antimonselite (Sb2Se3), Se-site P (P_Se) (3-fold site), 1-in-24 replacement by PET-MAD-S 1.6+D3(BJ) (machine-learned potential) => substitution energy 1.15 eV
TaSi2 (P3212, no. 153), Si-site Cr (Cr_Si), 1-in-18 replacement by PBEsol => substitution energy 2.06 eV
HfTi4Mo3Si8 (Pmm2), C substituting for Si (site 2 of 4), 1 in 16 by r2SCAN+D3(BJ) (remark: doubtful: it includes the strain energy of another functional's geometry) => substitution energy 0.93 eV
YB4 (P4/mbm, no. 127), B-site O (O_B) (site 1 of 3), 1-in-32 replacement by r2SCAN+rVV10 => substitution energy 0.99 eV
PtScY (P31m, no. 157), Y-site Hf (Hf_Y), 1-in-9 replacement by PET-OMAD-S (machine-learned potential) => substitution energy 0.53 eV
BaZnSn (P63/mmc), Al substituting for Zn, 1 in 8 by PET-OMAD-S (machine-learned potential) => substitution energy 0.00 eV
Ni2Ti4O (Fd-3m, no. 227), O-site N (N_O), 1-in-4 replacement by HSE06 => substitution energy 1.65 eV
Zr3HfN4 (P4/mmm, no. 123), N-site O (O_N) (next to 6 Zr), 1-in-16 replacement by r²SCAN => substitution energy -1.36 eV